Computed values

PBEsol+DMFT gives C4SiTi2V (P3m1) (-1.5% uniaxial deformation along [11-20]) a largest long-lived d-shell local moment in the paramagnetic state of 0.142 μ_B, an instantaneous d-shell moment (maximum over sites) of 1.655 μ_B and a ratio of the quasiparticle effective mass to the band mass of 1.115.
hybrid DFT (HSE06) gives Br3ClCs2Hg (Immm) (+0.5% equibiaxial strain in (100)) a calculated min. direct gap of 3.100 eV.
mBEEF predicts that GeZr3 (Pm-3m) has a V/N of 19.9 A^3/atom.
DFT (PBEsol) gives O5Ta2 (Cmmm) (initial structure: P2/m) a ΔE (vs. Cmmm phase) of 0.00 meV/atom.